DFT results

The (110) surface of rutile MoO2 (space group P42/mnm) (3.5 Å film) was studied in PBEsol, where its density of states within about 0.2 eV of the Fermi energy equals 0.677 states/eV per atom. rhombohedral hafnium tungsten titanium carbide (Hf2WTiC4) (space group R3m, no. 160) was studied in LDA, where its density of states within about 0.2 eV of the Fermi energy equals 0.257 states/eV per atom. Within HSEsol, hexagonal Ru-Co-Cu compound Ru2CoCu (space group P-6m2, no. 187) is found to have a density of states within about 0.2 eV of the Fermi energy of 0.603 states/eV per atom, a spin polarisation near the Fermi level of 17.25 % and a largest local spin magnetic moment μ_spin of 2.232 μ_B. rhombohedral Sc-Pt-Ga compound Sc4Pt3Ga (space group R-3m, no. 166) was studied in PBEsol, where its density of states within about 0.2 eV of the Fermi energy equals 0.625 states/eV per atom, its isotropic shear modulus μ (Hill approximation) equals 38.77 GPa, its VRH-averaged elastic modulus E equals 105.9 GPa, its elastic stiffness constant C11 equals 200.6 GPa, its elastic stiffness constant C12 equals 107.3 GPa and its elastic stiffness constant C13 equals 91.22 GPa. a monoclinic Fe-Ni compound Fe7Ni3(100) slab (space group C2/m, no. 12) (18.8 Å thick film) was studied in r2SCAN, where its density of states within about 0.2 eV of the Fermi energy equals 0.822 states/eV per atom, its spin polarisation near the Fermi level equals -67.95 % and its largest local spin magnetic moment μ_spin equals 3.110 μ_B. Within LDA, tetragonal zirconium vanadium manganese germanide (Zr2VMnGe2) (space group P-4m2, no. 115) is found to have a density of states within about 0.2 eV of the Fermi energy of 0.620 states/eV per atom, a spin polarisation near the Fermi level of 18.73 % and a largest local spin magnetic moment μ_spin of 1.497 μ_B. The (010) surface of PtSi2 (space group Pnnm) (12.0 Å film) was studied in HSE06, where its density of states within about 0.2 eV of the Fermi energy equals 0.329 states/eV per atom. Within r2SCAN+rVV10, a tetragonal CaNi2SiAs(100) slab (space group I4mm, no. 107) (7.9 Å thick film) is found to have a density of states within about 0.2 eV of the Fermi energy of 0.551 states/eV per atom. Within r2SCAN, a monoclinic Pt-Pd-Ni compound Pt2Pd2Ni5(100) slab (space group C2/m, no. 12) (5.2 Å thick film) is found to have a density of states within about 0.2 eV of the Fermi energy of 1.220 states/eV per atom, a spin polarisation near the Fermi level of -70.07 % and a largest local spin magnetic moment μ_spin of 0.998 μ_B. A (001)-oriented surface of tetragonal palladium telluride (Pd2Te) (space group I4/mmm, no. 139) (4.1 Å thick film) was studied in r2SCAN (remark: doubtful), where its density of states within about 0.2 eV of the Fermi energy equals 0.447 states/eV per atom. The (110) surface of Sc2CoIn (space group P4/mmm) (8.9 Å film) was studied in PBEsol, where its density of states within about 0.2 eV of the Fermi energy equals 0.823 states/eV per atom and its largest local spin magnetic moment μ_spin equals 0.074 μ_B. a tetragonal Ti-W-Ru compound Ti2WRu(110) slab (space group P4/mmm, no. 123) (6.5 Å thick film) was studied in HSE06, where its density of states within about 0.2 eV of the Fermi energy equals 1.037 states/eV per atom. Within HSEsol, a (100)-oriented surface of orthorhombic palladium platinum germanide (Pd2PtGe2) (space group Cmc2_1, no. 36) (3.8 Å thick film) is found to have a density of states within about 0.2 eV of the Fermi energy of 0.464 states/eV per atom. The (001) surface of PdPS (space group P213) (5.8 Å film) was studied in rMS-RPBEl, where its density of states within about 0.2 eV of the Fermi energy equals 0.347 states/eV per atom. A (010)-oriented surface of orthorhombic titanium selenide (Ti3Se) (space group Cmcm, no. 63) (14.1 Å thick film) was studied in HSE06, where its density of states within about 0.2 eV of the Fermi energy equals 0.594 states/eV per atom. Within r2SCAN, a tetragonal Mg-Rh-In compound MgRh3In2(110) slab (space group P4/mmm, no. 123) (4.5 Å thick film) is found to have a density of states within about 0.2 eV of the Fermi energy of 0.718 states/eV per atom. Within r2SCAN, a (100)-oriented surface of tetragonal lanthanum palladium antimonide (LaPdSb2) (space group P4/nmm, no. 129) (8.9 Å thick film) is found to have a density of states within about 0.2 eV of the Fermi energy of 0.631 states/eV per atom. Within PBEsol, a rhombohedral DyOF(0001) slab (space group R-3m, no. 166) (12.6 Å thick film) is found to have a density of states within about 0.2 eV of the Fermi energy of 2.530 states/eV per atom, a spin polarisation near the Fermi level of -100 % and a largest local spin magnetic moment μ_spin of 4.839 μ_B. a tetragonal Fe-Co-Ni compound Fe5Co4Ni(101) slab (space group P4/m, no. 83) (10.3 Å thick film) was studied in r2SCAN+rVV10, where its density of states within about 0.2 eV of the Fermi energy equals 0.548 states/eV per atom, its spin polarisation near the Fermi level equals -54.63 % and its largest local spin magnetic moment μ_spin equals 3.237 μ_B. Within TM, a (100) slab of Ti-Mo-Al compound Ti2MoAl3 (thickness: approx. 8 Å, indexing: ordered cell, substitution: Ge for outermost Al) is found to have a density of states within about 0.2 eV of the Fermi energy of 0.652 states/eV per atom. Within HISS, orthorhombic Ca-Rh-Cu compound Ca3RhCu (space group Pmmn, no. 59) (remark: doubtful) is found to have a density of states within about 0.2 eV of the Fermi energy of 0.467 states/eV per atom. Within SOGGA, a tetragonal Pd-Sn compound Pd3Sn(100) slab (space group I4/mmm, no. 139) (4.1 Å thick film) is found to have a density of states within about 0.2 eV of the Fermi energy of 0.581 states/eV per atom. orthorhombic calcium gallium silicide (Ca2GaSi) (space group Amm2, no. 38) was studied in vdW-DF3-opt1, where its density of states within about 0.2 eV of the Fermi energy equals 0.343 states/eV per atom and its average electron speed at the Fermi level equals 4.015 10⁵ m/s. A (010) slab of Sc-Zn-Sn compound Sc6Zn5Sn (~7 Å thick ({110} of the parent cubic lattice), outermost Sc replaced by Lu) was studied in PBEsol, where its density of states within about 0.2 eV of the Fermi energy equals 0.788 states/eV per atom.